Computed values

a free-standing (110) film of 8 cation layers cut from monoclinic (P21/c) Hf0.5Zr0.5O2 (Hf and Zr in alternate planes, 1×2 cell, bare) was studied in r2SCAN+rVV10 (remark: not checked against measurements), where its cation layer 1–2 spacing (numbering from the higher-E_vac side) equals 1.258 Å, its cation layer 2–3 spacing (numbering from the higher-E_vac side) equals 2.268 Å, its cation layer 3–4 spacing (numbering from the higher-E_vac side) equals 1.432 Å, its cation layer 4–5 spacing (numbering from the higher-E_vac side) equals 2.176 Å, its cation layer 5–6 spacing (numbering from the higher-E_vac side) equals 1.431 Å and its cation layer 6–7 spacing (numbering from the higher-E_vac side) equals 2.265 Å.